N-substituted 4H-SiC (P63mc, 2.78% of Si atoms replaced, dopant density 1.3×10²¹ cm⁻³), periodically repeated neutral dopants, k site coordinated by 4 C, r2SCAN lattice constants of the pristine host, site symmetry m, no SOC by LAK on r²SCAN geometries (remark: not checked against measurements; another form is close in energy, and other methods may prefer it; the conduction band edge is ill-defined) -> shift due to doping of the lowest-lying minority-spin state of the split conduction band minimum (CBM) -0.520 eV, spectral weight (SW) of the lowest-energy minority-spin level arising from CBM splitting 20 %, dopant-induced shift ΔE of the second-lowest sublevel of the minority-spin conduction-band edge -0.040 eV, spectral weight of the second-lowest CBM-derived level (minority spin) 12 %, shift on doping of the third-lowest level into which the conduction band edge splits (minority spin) 0.193 eV, spectral weight of the third-lowest level into which the conduction band edge splits (minority spin) 66 %
SnO2 (P42/mnm) doped on the Sn site at an atomic ratio W/(W+Sn) of 6.25% (1.7×10²¹ cm⁻³), periodically doped with neutral impurities, r2SCAN cell parameters from before doping, excluding SOC by r2SCAN (remark: not checked against measurements; dopant states pin the Fermi level, so the carrier count is an estimate) -> shift ΔE of the lowest CBM-derived majority-spin level upon doping -0.164 eV, spectral weight carried by the lowest component of the split majority-spin conduction band edge 15 %, 2nd-lowest majority-spin CBM sublevel shift (doped minus undoped) 0.169 eV, spectral weight of the second-lowest level into which the conduction band edge splits (majority spin) 81 %
2H-WS2 (P63/mmc) substitutionally doped with nitrogen to 7.7×10²⁰ cm⁻³ (2.08% of the sulfur sites), bulk layered material, ordered neutral dopants, lattice constants fixed at pristine r2SCAN+rVV10 values, SOC neglected by TASK on r²SCAN+rVV10 geometries (remark: not checked against measurements) -> shift with doping of the lowest-lying state of the split conduction band minimum (CBM) 0.003 eV, spectral weight carried by the lowest level arising from the conduction-band-edge splitting 29 %, energy of the second-lowest split conduction-band-edge level in the doped crystal relative to the undoped edge 0.068 eV, unfolding weight of the second CBM sublevel in order of increasing energy 53 %, energy shift due to doping of the third-lowest-lying level of the split conduction band bottom 0.188 eV, spectral weight of the third-lowest level into which the conduction band edge splits 11 %
4H-SiC (P63mc) with Te on 2.78% of the C sites (1.3×10²¹ cm⁻³), periodic array of neutral dopants, site beside 4 Si (hexagonal), at the undoped r2SCAN lattice, site symmetry m, no spin-orbit coupling by LAK on r²SCAN geometries (remark: not checked against measurements; another form is close in energy, and other methods may prefer it; the conduction band edge is ill-defined) -> shift with doping of the lowest-lying state of the split conduction band minimum (CBM) -0.943 eV, spectral weight carried by the lowest level arising from the conduction-band-edge splitting 28 %, energy of the second-lowest split conduction-band-edge level in the doped crystal relative to the undoped edge -0.110 eV, unfolding weight of the second CBM sublevel in order of increasing energy 51 %, energy shift due to doping of the third-lowest-lying level of the split conduction band bottom 0.317 eV, spectral weight of the third-lowest level into which the conduction band edge splits 10 %
Br-doped 2H-MoS2 (P63/mmc, 6.25% of S sites substituted, 2.3×10²¹ cm⁻³), bulk layered material, ordered neutral dopants, lattice constants fixed at pristine r2SCAN+rVV10 values, SOC neglected by TASK on r²SCAN+rVV10 geometries (remark: not checked against measurements; its carriers are neither clearly free nor bound; the conduction band edge is ill-defined) -> shift ΔE of the lowest CBM-derived majority-spin level upon doping -0.630 eV, spectral weight carried by the lowest component of the split majority-spin conduction band edge 17 %, 2nd-lowest majority-spin CBM sublevel shift (doped minus undoped) -0.238 eV, spectral weight of the second-lowest level into which the conduction band edge splits (majority spin) 30 %, shift on doping of the third-lowest level into which the conduction band edge splits (majority spin) -0.115 eV, spectral weight of the third-lowest level into which the conduction band edge splits (majority spin) 25 %
3C-SiC (F-43m) with As on 1.56% of the C sites (7.6×10²⁰ cm⁻³), periodic array of neutral dopants, at the undoped r2SCAN lattice, no spin-orbit coupling by r2SCAN (remark: not checked against measurements) -> shift with doping of the lowest-lying state of the split conduction band minimum (CBM) -0.215 eV, spectral weight carried by the lowest level arising from the conduction-band-edge splitting 33 %, energy of the second-lowest split conduction-band-edge level in the doped crystal relative to the undoped edge 0.013 eV, unfolding weight of the second CBM sublevel in order of increasing energy 66 %
Ge-doped GaAs (F-43m, 6.25% of Ga sites substituted, 1.4×10²¹ cm⁻³), periodically doped with neutral impurities, r2SCAN cell parameters from before doping, excluding SOC by TASK on r²SCAN geometries (remark: not checked against measurements) -> shift with doping of the lowest-lying state of the split conduction band minimum (CBM) -0.328 eV, spectral weight carried by the lowest level arising from the conduction-band-edge splitting 80 %, energy of the second-lowest split conduction-band-edge level in the doped crystal relative to the undoped edge 0.514 eV, unfolding weight of the second CBM sublevel in order of increasing energy 18 %
Ge (Fd-3m) with As on 0.463% of the Ge sites (2.0×10²⁰ cm⁻³), periodic array of neutral dopants, at the undoped r2SCAN lattice, no spin-orbit coupling, conduction band edge taken at L by TASK on r²SCAN geometries (remark: not checked against measurements) -> shift with doping of the lowest-lying state of the split conduction band minimum (CBM) -0.114 eV, spectral weight carried by the lowest level arising from the conduction-band-edge splitting 23 %, energy of the second-lowest split conduction-band-edge level in the doped crystal relative to the undoped edge -0.018 eV, unfolding weight of the second CBM sublevel in order of increasing energy 75 %
Ge (Fd-3m) with Bi on 1.56% of the Ge sites (6.8×10²⁰ cm⁻³), periodic array of neutral dopants, at the undoped r2SCAN lattice, no spin-orbit coupling, conduction band edge taken at L by r2SCAN (remark: not checked against measurements) -> shift with doping of the lowest-lying state of the split conduction band minimum (CBM) -0.224 eV, spectral weight carried by the lowest level arising from the conduction-band-edge splitting 20 %, energy of the second-lowest split conduction-band-edge level in the doped crystal relative to the undoped edge -0.033 eV, unfolding weight of the second CBM sublevel in order of increasing energy 74 %
hexagonal SiC (4H, P6₃mc) containing 3.8×10²⁰ P atoms/cm³ in place of 0.781% of the C atoms, r2SCAN cell dimensions of the dopant-free crystal, periodic neutral dopants, k site 4-fold coordinated by Si, local point group 3m, spin-orbit effects excluded by TASK on r²SCAN geometries (remark: not checked against measurements; another form is close in energy, and other methods may prefer it) -> shift with doping of the lowest-lying state of the split conduction band minimum (CBM) -0.107 eV, spectral weight carried by the lowest level arising from the conduction-band-edge splitting 26 %, energy of the second-lowest split conduction-band-edge level in the doped crystal relative to the undoped edge -0.028 eV, unfolding weight of the second CBM sublevel in order of increasing energy 66 %
heavily nitrogen-doped silicon (Fd-3m, 3.12% of sites substituted, 1.5×10²¹ cm⁻³), non-SOC calculation, ordered array of charge-neutral dopants, undoped r2SCAN cell parameters, dopant point group 3m by TASK on r²SCAN geometries (remark: not checked against measurements; another form is close in energy, and other methods may prefer it) -> shift due to doping of the lowest-lying minority-spin state of the split conduction band minimum (CBM) -0.176 eV, spectral weight (SW) of the lowest-energy minority-spin level arising from CBM splitting 52 %, dopant-induced shift ΔE of the second-lowest sublevel of the minority-spin conduction-band edge 0.381 eV, spectral weight of the second-lowest CBM-derived level (minority spin) 37 %
zinc-blende SiC (3C, F-43m) containing 7.6×10²⁰ Bi atoms/cm³ in place of 1.56% of the C atoms, periodically doped with neutral impurities, r2SCAN cell parameters from before doping, excluding SOC by HSE06 on r²SCAN geometries (remark: not checked against measurements) -> shift with doping of the lowest-lying state of the split conduction band minimum (CBM) -0.420 eV, spectral weight carried by the lowest level arising from the conduction-band-edge splitting 31 %, energy of the second-lowest split conduction-band-edge level in the doped crystal relative to the undoped edge 0.033 eV, unfolding weight of the second CBM sublevel in order of increasing energy 66 %